Simulation summary

compound & symmetry & system & functional & remark & result \\
\hline
tungstenite (tungsten disulfide) & P6$_3$/mmc & sulfur divacancy, 2H phase, at the experimental lattice parameters, q = 0 & r2SCAN & such values missed their lab check, which had only other elements & initial-state E$_B$(defective) − E$_B$(pristine) for W 4f, averaged over 3 atoms 1.6 Å from the defect center -0.03 eV; initial-state E$_B$(defective) − E$_B$(pristine) for S 2p, averaged over 12 atoms 3.4 Å from the defect center 0.10 eV; initial-state S 2p core-level binding energy shift relative to the pristine crystal for an atom 4.9 Å from the defect center -0.01 eV \\
2H-tungsten diselenide & - & substitutional N on the Se site, 2H phase, at the experimental lattice parameters, q = -1 & r2SCAN & such values missed their lab check, which had only other elements & initial-state E$_B$(defective) − E$_B$(pristine) for W 4f, averaged over 3 atoms 2.0 Å from the defect center -0.32 eV; initial-state Se 3d core-level binding energy shift relative to the pristine crystal for an atom 2.9 Å from the defect center -0.49 eV; initial-state E$_B$(defective) − E$_B$(pristine) for Se 3d, averaged over 6 atoms 3.3 Å from the defect center -0.43 eV; initial-state E$_B$(defective) − E$_B$(pristine) for W 4f, averaged over 3 atoms 3.9 Å from the defect center -0.33 eV; initial-state E$_B$(defective) − E$_B$(pristine) for Se 3d, averaged over 3 atoms 4.2 Å from the defect center -0.38 eV \\